We ran DFT-r2SCAN on La2PtAg3 (space group #25) and found that its average partial charge on lanthanum by Bader partitioning is 1.55 e, its average partial charge on platinum by Bader partitioning is -1.31 e and its average partial charge on silver by Bader partitioning is -0.60 e.

When MnFe2Pt5 (space group #65) is calculated with DFT-r2SCAN, the density of states at the Fermi energy including spin-orbit interaction is 0.53 per eV per atom and the spin-orbit-corrected cohesive energy E_coh is 5.17 eV/atom.

We ran DFT-r2SCAN on K5TcO4Cl2 (space group #38) and found that its electric field gradient (EFG) V_zz at technetium nuclei is -5.13 ×10²¹ V/m², its η_Q(Tc) is 0.49, its magnitude of C_Q(Tc) is 16.0 MHz, its highest nuclear quadrupole resonance frequency of technetium is 2.61 MHz, its electric field gradient (EFG) V_zz at chlorine nuclei is -3.02 ×10²¹ V/m² and its η_Q(Cl) is 0.51.

When Lu3Ni5O12 (space group #230) is calculated with DFT-HSE06, the theoretical E_g is 1.79 eV.

We ran r2SCAN+U on BiNiO3 (bismuth nickelate) (space group #148) and found that its d ln μ/d ln V of the magnetic moment μ is 0.40 and its incompressibility K is 137 GPa.

When Rh3PdGe2 (space group Pmc21) is calculated with DFT-r2SCAN, the per-atom electron population of the occupied Ge(4p) states is 2.6 and the DOS-weighted average of E − E_F over occupied Ge 4p states is -4.45 eV.

When Zr5TaSb2 (space group I4/mcm) is calculated with DFT-r2SCAN, the real part of the dielectric function at 633 nm is 0.79 and the dielectric loss factor ε″ at 633 nm wavelength is 22.

When Y2CSb (space group R-3m) is calculated with DFT-r2SCAN, the electric field gradient (EFG) V_zz at yttrium nuclei is 1.02 ×10²¹ V/m², the η_Q(Y) is 0.00, the electric field gradient (EFG) V_zz at carbon nuclei is 0.23 ×10²¹ V/m², the η_Q(C) is 0.00, the electric field gradient (EFG) V_zz at antimony nuclei is -33.0 ×10²¹ V/m² and the η_Q(Sb) is 0.00.

When LaMn4Se8 (space group #166) is calculated with r2SCAN+rVV10, the per-atom electron population of the occupied La(5d) states is 1.7, the per-atom electron population of the occupied La(4f) states is 0.2, the DOS-weighted average of E − E_F over occupied La 4f states is -1.86 eV, the per-atom electron population of the occupied Mn(3d) states is 5.3, the DOS-weighted average of E − E_F over occupied Mn 3d states is -3.54 eV and the per-atom electron population of the occupied Se(4p) states is 4.6.

When Nb3Ni3Rh2 (space group Pmmm) is calculated with DFT-r2SCAN, the electric field gradient (EFG) V_zz at rhodium nuclei is -5.28 ×10²¹ V/m² and the η_Q(Rh) is 0.48.

When Ta5Nb4Mo (space group #123) is calculated with DFT-r2SCAN, the interband contribution to ε_2 at 0.5 eV is 41, the interband contribution to ε_2 at 0.75 eV is 14, the interband contribution to ε_2 at 1 eV is 10, the interband contribution to ε_2 at 1.25 eV is 10, the interband contribution to ε_2 at 1.5 eV is 11 and the interband contribution to ε_2 at 2 eV is 13.

When CaMg11Rh (space group #12) is calculated with DFT-r2SCAN, the average partial charge on calcium by Bader partitioning is 1.34 e, the average partial charge on magnesium by Bader partitioning is 0.82 e and the average partial charge on rhodium by Bader partitioning is -6.71 e.

We ran r2SCAN+rVV10 on S5I2O18 (space group #15) and found that its hole density-of-states effective mass is 10 m_0, its effective density of states at the valence band edge at 300 K is 8.5e+20 cm^-3 and its energy spacing of the two uppermost valence bands is 0.00 eV.

We ran DFT-r2SCAN on Ca6ON2F3 (space group C2/m) and found that its electric field gradient (EFG) V_zz at oxygen nuclei is -1.09 ×10²¹ V/m², its η_Q(O) is 0.77, its magnitude of C_Q(O) is 0.673 MHz, its highest nuclear quadrupole resonance frequency of oxygen is 0.185 MHz, its electric field gradient (EFG) V_zz at nitrogen nuclei is 0.73 ×10²¹ V/m² and its η_Q(N) is 0.84.

We ran DFT-r2SCAN on HfPS (space group #71) and found that its V/N is 17.7 A^3/atom.

When KNiAsCl6 (space group P312) is calculated with r2SCAN+U+rVV10, the site-resolved magnetic moment (Ni) is 1.69 Bohr magnetons and the site-resolved magnetic moment (Cl) is 0.04 Bohr magnetons.